Computed values

[EAM (force field)] Fe2Ni3 [Immm, #71]: shear modulus (Hill average) = 57.86 GPa, Young's modulus (Hill average) = 153.4 GPa, Poisson's ratio (Hill average) = 0.326, longitudinal speed of sound in a polycrystal = 5.125 km/s, transverse speed of sound in a polycrystal = 2.606 km/s, elastic Debye temperature = 388.4 K
[MACE-MPA-0 (machine-learned potential)] Co3Fe3NiPd2 [P31m, #157]: shear modulus (Hill average) = 65.42 GPa, Young's modulus (Hill average) = 173.5 GPa, highest zone-centre vibration of the computed cell = 240.3 cm⁻¹, energy of mixing from FeCoPd and FeCoNi in the P3m1 structure = 6.848 meV/atom
[PET-OMat-S (machine-learned potential)] Ge4Ni7PdSi4 [Pm, #6]: shear modulus (Hill average) = 54.32 GPa, Young's modulus (Hill average) = 144.8 GPa
[SevenNet-0 (machine-learned potential)] ordered Sn0.375Si0.625 [R3, #146]: shear modulus (Hill average) = 11.58 GPa, Young's modulus (Hill average) = 32.13 GPa, elastic constant C11 = 59.31 GPa, elastic constant C12 = 37.47 GPa, elastic constant C13 = 41.14 GPa, elastic constant C33 = 74.05 GPa
[MACE-MPA-0+D3(BJ) (machine-learned potential)] ordered Hf0.5Zr0.125Ti0.375S2 [P-3m1, #164]: shear modulus (Hill average) = 24.72 GPa, Young's modulus (Hill average) = 61.41 GPa, elastic constant C11 = 152.8 GPa, elastic constant C12 = 32.63 GPa, elastic constant C13 = 10.40 GPa, elastic constant C33 = 35.50 GPa
[MACE-MPA-0 (machine-learned potential)] Li3Al2GaO6 [C2/m]: shear modulus (Hill average) = 95.94 GPa, Young's modulus (Hill average) = 237.4 GPa, highest zone-centre vibration of the computed cell = 643.6 cm⁻¹, energy of mixing from LiAlO2 and LiGaO2 in the R-3m structure = 3.080 meV/atom
[PET-OMat-S (machine-learned potential)] Fe2MnNi5Pt4 [P4mm, #99]: shear modulus (Hill average) = 98.47 GPa, Young's modulus (Hill average) = 250.3 GPa, elastic constant C11 = 279.8 GPa, elastic constant C12 = 136.2 GPa, elastic constant C13 = 142.0 GPa, elastic constant C33 = 241.8 GPa
[PBE] Al4Sb3As [P-43m]: shear modulus (Hill average) = 32.13 GPa, Young's modulus (Hill average) = 80.00 GPa, elastic constant C11 = 82.92 GPa, elastic constant C12 = 36.98 GPa, elastic constant C44 = 40.23 GPa, Poisson's ratio (Hill average) = 0.245
[EAM (force field)] Co4Fe [I4/mmm, #139]: shear modulus (Hill average) = 52.64 GPa, Young's modulus (Hill average) = 142.6 GPa, elastic constant C11 = 266.0 GPa, elastic constant C12 = 74.34 GPa, elastic constant C13 = 151.1 GPa, elastic constant C33 = 184.6 GPa
[PET-OMAD-S+D3(BJ) (machine-learned potential)] ordered MgI1.75Br0.25 [P3m1, #156]: shear modulus (Hill average) = 13.27 GPa, Young's modulus (Hill average) = 33.15 GPa, highest zone-centre vibration of the computed cell = 273.7 cm⁻¹, energy of mixing from MgBr2 and MgI2 in the P-3m1 structure = 5.589 meV/atom, Poisson's ratio (Hill average) = 0.248
[LDA] ordered In0.5Ga0.5Se0.5Te0.5 [P3m1, #156] (remark: doubtful): shear modulus (Hill average) = 16.37 GPa, Young's modulus (Hill average) = 41.34 GPa, elastic constant C11 = 73.24 GPa, elastic constant C12 = 23.05 GPa, elastic constant C13 = 14.39 GPa, elastic constant C33 = 33.40 GPa
[PET-OMat-S (machine-learned potential)] ordered CdTe0.25S0.75 [P-43m, #215]: shear modulus (Hill average) = 15.38 GPa, Young's modulus (Hill average) = 41.62 GPa, energy of mixing from CdTe and CdS in the F-43m structure = 28.61 meV/atom, Poisson's ratio (Hill average) = 0.353, longitudinal speed of sound in a polycrystal = 3.717 km/s, transverse speed of sound in a polycrystal = 1.772 km/s
[PET-MAD-S 1.6 (machine-learned potential)] Ti4CN3 [Pmmm]: shear modulus (Hill average) = 163.8 GPa, Young's modulus (Hill average) = 404.0 GPa
[SevenNet-l3i5 (machine-learned potential)] ordered V2CoNiSi1.5Ge0.5 [Fmm2, #42]: shear modulus (Hill average) = 43.34 GPa, Young's modulus (Hill average) = 122.1 GPa, highest zone-centre vibration of the computed cell = 385.4 cm⁻¹, energy of mixing from V2CoNiSi2 and V2CoNiGe2 in the P-4m2 structure = 2.775 meV/atom, Poisson's ratio (Hill average) = 0.409, longitudinal speed of sound in a polycrystal = 6.839 km/s
[PET-OMat-S (machine-learned potential)] PdPtSi2 [Pmc21, #26]: shear modulus (Hill average) = 61.03 GPa, Young's modulus (Hill average) = 162.3 GPa, Poisson's ratio (Hill average) = 0.330, longitudinal speed of sound in a polycrystal = 4.958 km/s, transverse speed of sound in a polycrystal = 2.500 km/s, elastic Debye temperature = 336.9 K
[GFN1-xTB (tight binding)] Al4AsNP2 [Pm, #6]: shear modulus (Hill average) = 31.35 GPa, Young's modulus (Hill average) = 81.99 GPa, highest zone-centre vibration of the computed cell = 451.0 cm⁻¹, Poisson's ratio (Hill average) = 0.308, Vickers hardness (empirical estimate) = 4.733 GPa, longitudinal speed of sound in a polycrystal = 6.350 km/s
[MACE-MPA-0 (machine-learned potential)] Fe4MnTa [P63mc, #186]: shear modulus (Hill average) = 80.83 GPa, Young's modulus (Hill average) = 203.3 GPa, elastic constant C11 = 248.2 GPa, elastic constant C12 = 83.38 GPa, elastic constant C13 = 81.70 GPa, elastic constant C33 = 267.0 GPa
[PET-OMAD-S (machine-learned potential)] AsInPt2 [Pmn21, #31]: shear modulus (Hill average) = 35.62 GPa, Young's modulus (Hill average) = 98.74 GPa, Poisson's ratio (Hill average) = 0.386, longitudinal speed of sound in a polycrystal = 3.757 km/s, transverse speed of sound in a polycrystal = 1.620 km/s, elastic Debye temperature = 209.0 K
[PET-OMAD-S (machine-learned potential)] RuRh [P4/mmm]: shear modulus (Hill average) = 200.3 GPa, Young's modulus (Hill average) = 491.2 GPa, energy of mixing from Ru and Rh in the Fm-3m structure = 16.94 meV/atom, Poisson's ratio (Hill average) = 0.226, longitudinal speed of sound in a polycrystal = 6.693 km/s, transverse speed of sound in a polycrystal = 3.982 km/s
[rVV10] CdO [Fm-3m, #225] (remark: doubtful): shear modulus (Hill average) = 44.97 GPa, Young's modulus (Hill average) = 121.0 GPa, elastic constant C11 = 188.2 GPa, elastic constant C12 = 100.8 GPa, elastic constant C44 = 45.81 GPa, Poisson's ratio (Hill average) = 0.345
[MACE-MPA-0 (machine-learned potential)] ordered In0.75Al0.25Sb0.75P0.25 [Pmm2, #25]: shear modulus (Hill average) = 20.38 GPa, Young's modulus (Hill average) = 53.38 GPa, highest zone-centre vibration of the computed cell = 326.8 cm⁻¹, energy of mixing from In3AlP4 and In3AlSb4 in the Pmm2 structure = 25.83 meV/atom
[MACE-MPA-0 (machine-learned potential)] CSi22Sn [P1, #1]: shear modulus (Hill average) = 44.16 GPa, Young's modulus (Hill average) = 110.8 GPa, highest zone-centre vibration of the computed cell = 471.2 cm⁻¹, energy of mixing from SnSi11 and CSi11 in the C2 structure = 3.508 meV/atom, Poisson's ratio (Hill average) = 0.255, Vickers hardness (empirical estimate) = 6.669 GPa
[MEAM (force field)] CoFeNi [I4mm, #107]: shear modulus (Hill average) = 70.22 GPa, Young's modulus (Hill average) = 187.9 GPa, elastic constant C11 = 345.7 GPa, elastic constant C12 = 85.09 GPa, elastic constant C13 = 148.3 GPa, elastic constant C33 = 285.0 GPa [lab value: CoFeNi (fcc, Fm-3m): shear modulus = 62.1 GPa, Young's modulus = 162.3 GPa (tensile test)]
[MACE-MPA-0 (machine-learned potential)] Ge3Si5Sn6 [Cm, #8]: shear modulus (Hill average) = 22.24 GPa, Young's modulus (Hill average) = 58.96 GPa, Poisson's ratio (Hill average) = 0.326, Vickers hardness (empirical estimate) = 3.358 GPa